1. Ti3VC3 in Cmcm: GFN1-xTB (tight binding) volume per atom 10.4 Å^3/atom
2. Ni5Pt5Co2 in C2/m, No. 12: EAM (force field) (remark: without LO-TO splitting) maximum zone-center phonon frequency (no LO-TO splitting) 258 cm^-1
3. Sc4Te3Se in Cmmm, +2.4% uniaxial strain along [100]: TASK N(E) within ~0.2 eV of E_F 0.591 states/eV per atom
4. CuAgO2 in P2_1/c, No. 14: vdW-DF-cx calculated VBM–CBM gap 0.00 eV
5. Si2H7NS in Cc, No. 9: GW (G₀W₀@HSE06) calculated min. direct gap 5.278 eV
6. BiLa4S7 in P-4m2, No. 115, at p = 2 GPa: r2SCAN N(E) within ~0.4 eV of E_F 0.203 states/eV per atom
7. Cr4Ta5 in I4/mmm, No. 139, ε_biax = -3% in the (110) plane: PBEsol N(E) within ~0.2 eV of E_F 0.785 states/eV per atom, elastic strain energy 28.75 meV/atom, mean biaxial stress (tension positive) -10.95 GPa
8. Tl2Zn4NbTa in P4/mmm, No. 123, ε_biax = +1% in the (110) plane: PET-OMat-S (machine-learned potential) elastic strain energy 2.108 meV/atom, mean biaxial stress (tension positive) 1.881 GPa
9. VMo6Cr in Cmmm: PBEsol incompressibility 270 GPa
10. La2NiSn in Pnma: BEEF-vdW volume per atom 28.5 Å^3/atom
11. ordered AlP0.6As0.4 in C2, No. 5: PBEsol (remark: doubtful) m_e* 0.31 m_0
12. hexagonal InGaO3 in P63/mmc, +3.38% shear strain between [11-20] and [0001]: HSE06 (remark: doubtful: the result may have an error that comes from the set-up or the analysis) calculated VBM–CBM gap 3.24 eV [measured: unstrained InGaO3 (β-Ga2O3 type, C2/m): band gap = 3.3 eV (approximate)]